Calculated properties

H-terminated Ge(001)-(2×1) except at the reaction site, reaction SiH2CH3* + H* → SiH2* + CH4(g) (elimination from an adsorbed fragment; the group's CH3 leaves with the other site's H) at neighbouring atoms of two dimers in one row (Ge-SiH2CH3 and Ge-H), surface supercell of 2.56 nm² by transition-state theory on r2SCAN+rVV10 (remark: not checked against measurements; a lower path may exist; a spin crossing wasn't calculated; a state with two lone dangling bonds may have a lower, spin-polarized form) -> decadic logarithm of the kinetic constant for passing over the barrier, k in s⁻¹, at 300 °C -8.8, decadic logarithm of the kinetic constant for passing over the barrier, k in s⁻¹, at 400 °C -5.6, decadic logarithm of the kinetic constant for passing over the barrier, k in s⁻¹, at 500 °C -3.3
beta-Ga2O3 in C2/m, F_O–Fe_Ga center, charge +1, spin 5/2, on the O site with 3 Ga at a mean 1.91 Å and the Ga site with 6 O at a mean 2.00 Å, about C1 symmetry, nucleus: O with 3 Ga at 1.87 to 2.12 Å and 1 Fe at 1.98 Å, 1.98 Å from the atom with the most spin by HSE06 -> site-projected net spin of p character (PAW sphere) 0.103 electrons